DFT results

With HSE06 (partly with r²SCAN force constants) + T-matrix and Boltzmann transport, we obtain for a B-on-C substitution in 4H-SiC (4H phase, carbon k position, q = -1, 1×10²⁶ defects/m³, orientation-averaged, no scattering by free electrons or holes) (remark: the same calculation in r2SCAN missed its lab check on dopants that give free carriers; the change in the bonds probably reaches beyond the atoms calculated) a κ_lat at room temperature with the defects modeled as pure mass disorder of 471 W m-1 K-1.
With HSE06 (partly with r²SCAN force constants) + T-matrix and Boltzmann transport, we obtain for substitutional Ga in C (Fd-3m) (charge state -1, free-carrier scattering neglected) (remark: the same calculation in r2SCAN missed its lab check on dopants that give free carriers; rough, as it's largely extrapolated to long waves) a lattice thermal conductivity κL (300 K, 1e21 defects/cm³) of 190 W m-1 K-1.
Calculations on a Cu interstitial in alpha-Al2O3 (R-3c) (defect charge +1, concentration 1e20 cm⁻³, carrier-phonon scattering not included) with r²SCAN + T-matrix and Boltzmann transport (remark: this method missed its lab check on dopants that give free carriers; the defect's scattering is probably a little low; rough, as an atom is too loosely held to be harmonic) yield a lattice thermal conductivity perpendicular to the c axis at room temperature of 29.6 W m-1 K-1 and a phonon thermal conductivity parallel to the c-axis at room temperature of 30.8 W m-1 K-1.
Calculations on an As-on-O substitution in β-Ga2O3 (3-fold O site (2 tetrahedral Ga neighbors), q = +1, without phonon–carrier scattering, n_def = 1e20 cm⁻³, isotropic average) with PBEsol (partly with r²SCAN force constants) + T-matrix and Boltzmann transport (remark: the same calculation in r2SCAN missed its lab check on dopants that give free carriers; the defect's scattering is probably a little low) yield a lattice contribution to thermal conductivity at room temperature including boundary scattering with Lb = 20 nm of 4.70 W m-1 K-1, a lattice contribution to thermal conductivity at room temperature including boundary scattering with Lb = 100 nm of 7.05 W m-1 K-1 and a lattice contribution to thermal conductivity at room temperature including boundary scattering with Lb = 1000 nm of 10.4 W m-1 K-1.
Calculations on a Cu interstitial in wurtzite ZnO (direction-averaged, q = +1, n_def = 1e20 cm⁻³, carrier-phonon scattering not included) with HSE06 (partly with r²SCAN force constants) + T-matrix and Boltzmann transport (remark: the same calculation in r2SCAN missed its lab check on dopants that give free carriers; the defect's scattering is probably a little low) yield a lattice contribution to thermal conductivity at room temperature including boundary scattering with Lb = 20 nm of 8.66 W m-1 K-1, a lattice contribution to thermal conductivity at room temperature including boundary scattering with Lb = 100 nm of 14.8 W m-1 K-1 and a lattice contribution to thermal conductivity at room temperature including boundary scattering with Lb = 1000 nm of 22.9 W m-1 K-1.
With r²SCAN + T-matrix and Boltzmann transport, we obtain for Ca on Ga's site in ZnInGaO4 (R3m) (ordered model, charge -1, no free-carrier scattering, 1e20 defects/cm³) (remark: this method missed its lab check on dopants that give free carriers; the defect's scattering is probably a little low; the real, disordered material conducts heat much less well) a lattice thermal conductivity perpendicular to the c axis at room temperature of 24.0 W m-1 K-1 and a phonon thermal conductivity parallel to the c-axis at room temperature of 18.2 W m-1 K-1.
With PBEsol (partly with r²SCAN force constants) + T-matrix and Boltzmann transport, we obtain for a Sr-on-Al substitution in wurtzite AlN (P6_3mc) (direction-averaged, q = -1, n_def = 1e20 cm⁻³, carrier-phonon scattering not included) (remark: the same calculation in r2SCAN missed its lab check on dopants that give free carriers) a κ_lat at room temperature with the defects modeled as pure mass disorder of 152 W m-1 K-1.
Calculations on a F-on-O substitution in baddeleyite-type HfO2 (three-coordinate oxygen site, charge state -1, without electron-phonon scattering, orientationally averaged) with PBEsol (partly with r²SCAN force constants) + T-matrix and Boltzmann transport (remark: the same calculation in r2SCAN missed its lab check on dopants that give free carriers; the defect's scattering is probably a little low; the change in the bonds probably reaches beyond the atoms calculated; the host's anharmonic force constants fit less well than usual; sensitive to a small gap between the defect's levels) yield a lattice contribution to the thermal conductivity at room temperature with 1 × 10¹⁷ defects per cm³ of 13.1 W m-1 K-1, a phonon heat conductivity for 1 × 10¹⁸ defects per cubic centimetre at room temperature of 13.1 W m-1 K-1, a kL (300 K, defect conc. 1e19 cm⁻³) of 12.9 W m-1 K-1, a lattice thermal conductivity κL (300 K, 1e20 defects/cm³) of 11.1 W m-1 K-1 and a lattice thermal conductivity κL (300 K, 1e21 defects/cm³) of 6.29 W m-1 K-1.